Computed values

crystal	space group	system	method	remark	result
Ti3PdNi2	P4/mmm	-	EAM (force field)	doubtful: it relaxed to a cell whose proportions differ from the given one's by over 8%	volume 15 Å³/atom
CsRbSb2S4	C2	(100) face, 7.9 Å thin film	PET-OMat-S+D3(BJ) (machine-learned potential)	-	surface energy per unit area 0.2 J m⁻²
Ta3Nb5P8	Amm2	Mo_Nb center (site 3 of 4), sublattice concentration 1/10	r²SCAN	-	unit-cell parameter a 3.333 angstrom; lattice parameter b 6.649 angstrom; c lattice constant 22.79 angstrom; mean distance between the dopant and its 6 nearest neighbours 2.507 angstrom; ΔV/V (per-atom volumes) -0.735 %
Co2Pd2Ni	R3m	(11-20) face, 5.2 Å thin film	r²SCAN	-	calculated band gap 0.0 eV
Al5AsSb4	Imm2	-	GGA-PBEsol	-	B0 57 GPa
Fe4IrAl5	P4/mmm	-	HSE	doubtful: the run may have ended in a false, metastable or unconverged electronic or spin state	density of states within about 0.2 eV of the Fermi energy 0.245 states/eV per atom; near-EF spin polarization -21.52 %; highest spin moment of any atom 2.489 μ_B
CsVCl6	F-43m	(110) face, 7.1 Å thin film	DFT-LDA	-	E_vac − E_CBM 6.2 eV
CrAg3Se4	P-43m	-	DFT-LDA	doubtful: it includes the strain energy of another functional's geometry	formation enthalpy 0.0 eV/atom
KNaHg2Br6	R-3	(11-20) face, 10.7 Å thin film	EV93	-	E_vac − E_VBM 6.6 eV
BaMg6Zn4	P-6m2	neutral V_Zn center (9-fold site), 33-atom supercell, referenced to the pure elements	DFT-LDA	doubtful: it includes the strain energy of another functional's geometry	defect formation energy 0.9 eV
15R-SiC	R3m	Ge substituting for Si (site 5 of 5), 1 in 35	DFT-LDA	doubtful: it includes the strain energy of another functional's geometry	substitutional energy 1.3 eV
TaCuAl6	P4/mmm	neutral V_Cu center, 32-atom supercell, referenced to the pure elements	GGA-PBEsol	-	defect formation energy 1.1 eV